First-principles data

Al3Co2Nb [P4/mmm, no. 123] | PBEsol (remark: without LO-TO splitting) | ω_max(Γ) 394 1/cm
TaZr2Te6 [C2/m, no. 12] | HISS | density of states within about 0.4 eV of the Fermi energy 0.340 states/eV per atom
Sn2Ca2TeSeO12 [C2, no. 5] | r²SCAN | volume 13 Å^3/atom
PtTl2Cl6 [Fm-3m, no. 225], (111) face, 22.4 Å film | r²SCAN | computed smallest direct gap 1.883 eV
Pd3V2 [Cmcm, no. 63], (001) face, 8.7 Å film | MACE-MPA-0 (machine-learned potential) | specific surface energy 1.6 J/m2
Bi2Sc3Se [C2/m, no. 12], substitutional Mo impurity at the Bi site (site 2 of 3), 1 in 12 | r²SCAN | density of states within about 0.4 eV of the Fermi energy 0.323 states/eV per atom
RhLaAsF [P4/nmm, no. 129], (101) face, 10.9 Å film | LDA | vacuum work function 2.9 eV
ordered InP0.2As0.8 [I4/mmm, no. 139], (100) face, 4.0 Å film | HSE06 (remark: doubtful: it includes the strain energy of another functional's geometry) | specific surface energy 0.4 J/m2
PtCo2, film, in (001) orientation,, about 11 Å thick, with Rh for the outermost Co | PBEsol+SOC (remark: doubtful) | density of states within about 0.2 eV of the Fermi energy 1.418 states/eV per atom
Ga2PBi [I-42d, no. 122], (110) face, 10.4 Å film | SCAN | computed smallest direct gap 0.676 eV
Ga2InB2P5 [R3m, no. 160], (11-20) face, 7.3 Å film | HSE06 | computed band gap 1.3 eV
Ag4RhSc5 [P4/mmm, no. 123] | MACE-MPA-0 (machine-learned potential) | volume 20 Å^3/atom
ordered Cd0.375Zn0.625Se [Pmm2, no. 25], neutral Zn monovacancy (site 1 of 5), 32-atom cell | r²SCAN+D4 | computed widest band gap in the vicinity of the Fermi level 1.285 eV | computed HOMO-LUMO energy gap ΔEHL 0.000 eV
ScY3Mg2 [P4/mmm, no. 123] | PBEsol | bulk modulus B0 43 GPa
AlGa2In3P6 [Pm, no. 6], neutral Ga monovacancy (site 2 of 2), 24-atom cell | LDA (remark: doubtful: the moment doesn't fit the electron count, so bands are partly filled on this k-mesh) | total spin magnetic moment of the cell 0.777 μ_B | highest spin moment of any atom 0.257 μ_B
CuK2O2, film, in (110) orientation,, about 11 Å thick (on the ordered crystal's own axes) | SCAN+rVV10 | electron affinity χ 3.7 eV
ordered In0.5Ga0.5P0.25As0.75 [C2, no. 5], substitutional Ge impurity at the As site (site 1 of 2), 1 in 12 | PBEsol | computed HOMO-LUMO energy gap ΔEHL 0.000 eV | computed widest band gap in the vicinity of the Fermi level 0.248 eV
CaNi2Ga2, (100) film, about 8 Å thick, with Sr for the outermost Ca | HISS | density of states within about 0.2 eV of the Fermi energy 0.443 states/eV per atom
SiN2 [Pa-3], (001) surface, 11.1 Å film | HSE06 | computed smallest direct gap 4.825 eV
RuMg2H4 [Cmcm, no. 63], substitutional Li impurity at the Mg site, 1 in 16 | r²SCAN | lattice constant a 6.989 Å | cell parameter along the b axis 8.380 Å | c-axis lattice parameter 4.753 Å | average bond length at the dopant site (8 nearest neighbors) 2.268 Å | volume change per atom -0.311 %
Au3FrSe2 [P-3m1, no. 164], substitutional I impurity at the Se site, 1 in 12 | HLE17 | computed widest band gap in the vicinity of the Fermi level 1.976 eV | computed HOMO-LUMO energy gap ΔEHL 0.000 eV
GaAgTe2 [R3m, no. 160], neutral Te antisite on the Ga site, 28-atom cell | optB88-vdW (remark: doubtful: the average over energy may be far from the value at the Fermi level itself, and can even change the other way) | density of states within about 0.4 eV of the Fermi energy 0.252 states/eV per atom
SnPd2Se3 [P-3m1, no. 164], (0001) face, 10.0 Å film | r²SCAN | specific surface energy 0.3 J/m2
Pd2AgSn4 [R-3m] | MACE-MPA-0 (machine-learned potential) | lowest zone-centre optic mode frequency (negative when imaginary) 42.42 1/cm
VTi4N4 [I4/m, no. 87], substitutional Mn impurity at the vanadium site, 1 in 4 | r²SCAN (remark: doubtful: it includes the strain energy of another functional's geometry) | substitutional energy 1.1 eV
Al2MnFe [P4/mmm, no. 123], substitutional Zn impurity at the Fe site, 1 in 8 | GAM (remark: doubtful: the result may owe much to the strain of another method's geometry) | total spin magnetic moment of the cell 38.89 μ_B | highest spin moment of any atom 3.498 μ_B
CaMgAl4 [F-43m] | PBEsol | density of states within about 0.4 eV of the Fermi energy 0.540 states/eV per atom
Cu2RhCo3Mo2 [C222, no. 21] | r²SCAN-L (remark: doubtful: it includes the strain energy of another functional's geometry) | energy of mixing ΔE_mix (reference states: MoRh2Cu and MoCo2Cu, both in space group I4/mmm) 21.15 meV/atom
ordered Cd0.75Hg0.25S [P-43m, no. 215], substitutional Zn impurity at the Hg site, 1 in 4 | PET-MAD-S 1.6 (machine-learned potential) | substitutional energy -1.5 eV
Mn3Cs2Se4 [Ibam, no. 72], substitutional Fe impurity at the Mn site (site 1 of 2), 1 in 12 | HISS (remark: not the ground state) | computed widest band gap in the vicinity of the Fermi level 2.771 eV | computed HOMO-LUMO energy gap ΔEHL 2.771 eV | total spin magnetic moment of the cell 59 μ_B | highest spin moment of any atom 4.618 μ_B
Fe4CoB2Si [Fmmm], P substituting for B, 1 in 8 | r²SCAN | density of states within about 0.4 eV of the Fermi energy 0.691 states/eV per atom | near-EF spin polarization -54.47 % | total spin magnetic moment of the cell 39.65 μ_B | highest spin moment of any atom 2.430 μ_B
CoTa4P [I422, no. 97], substitutional C impurity at the P site, 1 in 4 | LDA (remark: doubtful: it includes the strain energy of another functional's geometry) | substitutional energy 2.9 eV